| crystal | space group | functional | result |
|---|---|---|---|
| Cs3PbGe2Br9 | P-3m1 | r2SCAN+rVV10 | minimum germanium–bromine bond distance d_min 2.73 Å; minimum lead–bromine bond distance d_min 2.94 Å; minimum cesium–bromine bond distance d_min 3.94 Å |
| Co4As3S5 | R3 | DFT (r2SCAN) | shortest S–S bond length 2.18 Å; minimum cobalt–sulfur bond distance d_min 2.27 Å; minimum arsenic–sulfur bond distance d_min 2.28 Å |
| B18 C1 Si4 Y1 | C2/m, #12 | DFT (r2SCAN) | minimum boron–carbon bond distance d_min 1.67 Å; shortest B–B bond length 1.70 Å; minimum silicon–boron bond distance d_min 1.99 Å; shortest Si–Si bond length 2.32 Å; minimum yttrium–boron bond distance d_min 2.73 Å |
| Rb3CaHg2F9 | P-3m1 | DFT (r2SCAN) | minimum calcium–fluorine bond distance d_min 2.21 Å; minimum mercury–fluorine bond distance d_min 2.27 Å; minimum rubidium–fluorine bond distance d_min 3.12 Å |
| Ba7Ir12B12 | R-3m | DFT (r2SCAN) | shortest B–B bond length 1.83 Å; minimum iridium–boron bond distance d_min 2.12 Å; minimum barium–iridium bond distance d_min 3.11 Å; minimum barium–boron bond distance d_min 3.14 Å |
| C24H34N2O2Si2 | P-1 | r2SCAN+rVV10 | minimum hydrogen–carbon bond distance d_min 1.09 Å; minimum nitrogen–carbon bond distance d_min 1.34 Å; shortest C–C bond length 1.39 Å; minimum carbon–oxygen bond distance d_min 1.42 Å; minimum silicon–oxygen bond distance d_min 1.68 Å |
| Y2NbRu5Si2 | P4/mbm | DFT (r2SCAN) | minimum ruthenium–silicon bond distance d_min 2.38 Å; minimum niobium–ruthenium bond distance d_min 2.72 Å; minimum yttrium–silicon bond distance d_min 2.85 Å |
| Ho1 Pt2 | Fd-3m, #227 | DFT (r2SCAN) | shortest Pt–Pt bond length 2.69 Å; minimum holmium–platinum bond distance d_min 3.16 Å |